{"formula": "MoN (molybdenum mononitride)", "sg": "P6_3/mmc", "case": "(11-20)-oriented surface, 4.3 Å thin film", "measured": "MoN (phase not stated): work function = 5.33 eV (capacitor top electrode material)", "xc": "vdW-DF-cx", "work function [eV]": 4.0}
{"formula": "InGaTe2", "sg": "R-3m", "case": "Mg substituting for In, 1 in 7", "xc": "SevenNet-0 (machine-learned potential)", "substitution energy [eV]": -0.9}
{"formula": "InGaAsSb", "sg": "P3m1", "xc": "B3LYP", "calculated band gap [eV]": 0.6}
{"formula": "Pd2GeSi (010) surface", "sg": "P2_1/m", "case": "3.5 Å thin film", "xc": "DFT-PBE", "work function [eV]": 4.5}
{"formula": "ZrHf3O8 (010) surface", "sg": "Cmmm", "case": "3.5 Å thin film", "xc": "MACE-MPA-0 (machine-learned potential)", "surface energy [J/m²]": 1.6}
{"formula": "trigonal selenium", "sg": "P3_221", "case": "neutral hydrogen interstitial (H_{i}), 27-atom host supercell, chemical potentials taken from the elemental phases", "xc": "revPBE", "remark": "doubtful: it includes the strain energy of another functional's geometry", "defect formation energy [eV]": 1.1}
{"formula": "SnGeO4", "sg": "Cmmm", "case": "Sb substituting for Ge, 1 in 4", "xc": "DFT-PBE", "lattice constant a [Å]": 6.644, "lattice constant b [Å]": 6.734, "lattice constant c [Å]": 3.144, "mean distance from the doped site to its 6 nearest neighbours [Å]": 2.048, "change in volume per atom [%]": 5.083}
{"formula": "FeTaSe4", "sg": "Cm", "case": "2D sheet, N = 2 layers", "xc": "PBE+D3(BJ)", "remark": "doubtful", "cleavage energy [J/m²]": 0.5}
{"formula": "In2Ga2As3Sb", "sg": "Cm", "xc": "PET-OMAD-S (machine-learned potential)", "bulk modulus [GPa]": 53}
{"formula": "4H-Ag", "sg": "P63/mmc", "case": "(0001) surface, 4.8 Å film", "xc": "DFT (LDA)", "remark": "doubtful", "density of states within about 0.2 eV of the Fermi level [states/eV per atom]": 0.302}
{"formula": "Ga2AlP3 (100) surface", "sg": "I-4m2", "case": "5.8 Å thin film", "xc": "DFT-PBEsol", "mean distance to the nearest neighbour [Å]": 2.338, "distance between the film's outermost nuclei [Å]": 4.281, "shortest distance between two atoms [Å]": 2.320}
{"formula": "CdNiTiTe4", "sg": "R3m", "case": "sheet, 2 layers", "xc": "rev-vdW-DF2", "density of states within about 0.2 eV of the Fermi level [states/eV per atom]": 0.780}